1. tetragonal (P42/nmc) ZrO2 with La on 3.12% of the cation sites, Gd on 3.12% of the cation sites and compensating vacancies on 1.56% of the O sites, stress-free, one quasi-random Zr30LaGdO63 cell: DFT-HSE06 (remark: not checked against measurements) shortest edge of the pseudocubic cell 5.106 Å, middle edge of the pseudocubic cell 5.109 Å, longest edge of the pseudocubic cell 5.219 Å
2. diffusion of the Al vacancy along the Σ3 (111)[1-10] symmetric tilt grain boundary in CsCl-type RuAl: DFT-PBEsol (remark: not checked against measurements) migration barrier (along [1-10]) 2.32 eV, migration barrier (along [11-2]) 2.32 eV
3. reaction WHCl5* + H* → WCl5* + H2* on the W(110) surface: harmonic transition-state theory on rev-vdW-DF2 (remark: this method missed its lab check on barriers; a pose with a barely broken bond is lower; only an estimate, as no saddle converged) log10 of the forward rate constant in s⁻¹ (200 °C, per site at unit coverages) -4.7, log10 of the forward rate constant in s⁻¹ (300 °C, per site at unit coverages) -1.7, log10 of the forward rate constant in s⁻¹ (400 °C, per site at unit coverages) 0.4
4. fluorine substituting for oxygen in amorphous InGaZnO4 generated with a cooling rate of 270 K/ps, in place of an O atom that was bonded to two Zn (1.87, 1.98 Å) and two In (2.08, 2.22 Å): DFT-r2SCAN (remark: a learned potential made the glass; not checked against measurements; one site in one model) reaction energy of filling the O vacancy (negative if favourable) (from ½F2, charge 0 when empty and +1 when filled, Fermi level at the conduction band minimum) -4.64 eV, reaction energy of filling the O vacancy (negative if favourable) (from ½F2, charge +2 when empty and +1 when filled, Fermi level at the conduction band minimum) -4.82 eV